DFT results

crystal	symmetry	case	functional	remark	result	measured
epsilon-InSe	P-6m2	Al substituting for Se (site 1 of 2), 1 in 16	HSE06+D3(BJ)	doubtful: the moment doesn't fit the electron count, so bands are partly filled on this k-mesh	calculated occupied-unoccupied gap 0.000 eV; cell spin magnetic moment 1.5 μB; largest local magnetic moment (spin contribution) 0.131 μB	-
TaMnPt2	P4/mmm	Nb substituting for Ta, 1 in 8	TM	doubtful: it includes the strain energy of another functional's geometry	substitution energy 0.08 eV	-
Pt₂Fe(001) surface	I4₁/amd	11.5 Å film	DFT-LDA	-	magnetization M 1.26 Bohr magnetons per atom	-
Cr₂TiO₆	P3̄1m	-	HSE06 hybrid DFT	-	largest local magnetic moment (spin contribution) 1.987 μB	-
MgCa₃Sr	Pm3̄m	Li incorporated on the Mg sublattice, 1 in 6	DFT (PBEsol)	-	D(E) averaged from about 0.4 eV below to about 0.4 eV above E_F 1.114 states/eV per atom	-
MnSe	I-4m2	neutral Se vacancy, 32-atom cell	PBEsol+DMFT	-	max. long-lived d moment (PM state) 4.812 μB; largest instantaneous d-electron local moment 4.832 μB	-
SrIrNiZn	R3m	neutral Sr vacancy, 32-atom cell	r2SCAN meta-GGA	-	D(E) averaged from about 0.4 eV below to about 0.4 eV above E_F 0.651 states/eV per atom	-
Ga₅N₂P₂As	Imm2	-	r2SCAN meta-GGA	-	formation energy per atom -0.34 eV atom⁻¹	-
Zr₈C₃N₄O	R3̄m	Ge incorporated on the C sublattice, 1 in 6	HSE06 hybrid DFT	doubtful: it includes the strain energy of another functional's geometry	substitution energy 4.01 eV	-
K2HfH4F2	Amm2	-	DFT (PBEsol)	-	incompressibility 47 GPa	-
SnPtTi₆	Pm3̄	neutral missing Pt atom, 32-atom cell, from the pure elements	rev-vdW-DF2	doubtful: it includes the strain energy of another functional's geometry	formation energy 5.36 eV	-
NiCoSi	Pnma	-	HSE06 hybrid DFT	-	calculated band-gap energy 0.00 eV	-
PdZrAs	P6₃/mmc	Ti incorporated on the Zr sublattice (site 1 of 2), 1 in 16	DFT (PBEsol)	doubtful	cell spin magnetic moment 0.336 μB; largest local magnetic moment (spin contribution) 0.221 μB	-
Ni₃Co₄Fe₃Mn₂	Cm	neutral Ni-on-Fe antisite (next to 5 Co, 6 Fe and 1 Ni), 36-atom cell, from the pure elements	r2SCAN meta-GGA	doubtful: it includes the strain energy of another functional's geometry	formation energy -0.60 eV	-
IrTaSi	Pnma	Sc incorporated on the Ta sublattice, 1 in 8	r2SCAN+rVV10	-	D(E) averaged from about 0.4 eV below to about 0.4 eV above E_F 0.350 states/eV per atom	-
ScCl₃ (scandium chloride)	R3̄	-	r2SCAN+D3(BJ)	-	formation energy per atom -2.48 eV atom⁻¹	formation enthalpy -225.44 kcal/mol (298 K, solution calorimetry)
Al₃Mg₂B₁₀	P6/mmm	P incorporated on the B sublattice (site 2 of 3), 2.5% P	r2SCAN+D4	-	D(E) averaged from about 0.4 eV below to about 0.4 eV above E_F 0.091 states/eV per atom	-
V₉Te₈	P1	Nb incorporated on the vanadium sublattice (site 1 of 9), 1 in 18	SevenNet-0 (machine-learned potential)	-	substitution energy -0.46 eV	-
BSe (boron monoselenide)	Fmm2	two-dimensional structure, 4 layers	HSE06+D3	doubtful	effective mass of electrons 0.30 m_e	-
Sn3S4Se2	P3m1	-	HSE06+D3(BJ)	-	formation energy per atom -0.55 eV atom⁻¹	-
MoNbN	P3m1	Pb incorporated on the Nb sublattice, 1 in 9	DFT-LDA	doubtful: it includes the strain energy of another functional's geometry	substitution energy 3.60 eV	-
Cr4GeC2P	P-6m2	Se substituting for P, 1 in 4	DFT (PBEsol)	doubtful	substitution energy 0.99 eV	-
Mg4Au5Cu	P4/mmm	Mn substituting for Mg (14-fold site), 25% Mn	LAK	-	D(E) averaged from about 0.4 eV below to about 0.4 eV above E_F 0.283 states/eV per atom; spin polarisation near the Fermi level -6.86 %; cell spin magnetic moment 4.286 μB; largest local magnetic moment (spin contribution) 4.176 μB	-
TaZr₃Se₈	R3̄m	-	r2SCAN+D3(BJ)	-	D(E) averaged from about 0.4 eV below to about 0.4 eV above E_F 0.306 states/eV per atom	-